Calculated properties

Calculations on AlGaInP3 (space group P3m1) with DFT (PBEsol) (remark: without LO-TO splitting) yield a highest-frequency Γ mode without LO–TO splitting of 435 1/cm. Calculations on Ag3HBr2 (space group P-3m1) with RPBE (remark: without LO-TO splitting) yield a highest-frequency Γ mode without LO–TO splitting of 467 1/cm. Calculations on Ta2Zr3 (space group P3m1) with EAM (force field) (remark: doubtful: it relaxed to a cell whose proportions differ from the given one's by over 8%; without LO-TO splitting) yield a highest-frequency Γ mode without LO–TO splitting of 191 1/cm. With MACE-MPA-0 (machine-learned potential), we obtain for CoNiIn2 (space group P4/mmm) (-1.6% biaxial strain in the (001) plane) (remark: without LO-TO splitting) a highest-frequency Γ mode without LO–TO splitting of 177 1/cm. Calculations on 1T-tantalum(IV) selenide (-1% equibiaxial strain in (0001)) with optB88-vdW (remark: without LO-TO splitting) yield a highest-frequency Γ mode without LO–TO splitting of 256 1/cm. Calculations on SnPbBr6 (space group R3) with PET-OMat-S+D3(BJ) (machine-learned potential) (remark: without LO-TO splitting) yield a highest-frequency Γ mode without LO–TO splitting of 196 1/cm. Calculations on GaPtLi2 (space group F-43m) with DFT (PBE) (remark: without LO-TO splitting) yield a highest-frequency Γ mode without LO–TO splitting of 417 1/cm. Calculations on Ba2ZrTiO6 (space group Fm-3m) with DFT (PBEsol) (remark: without LO-TO splitting) yield a highest-frequency Γ mode without LO–TO splitting of 780 1/cm.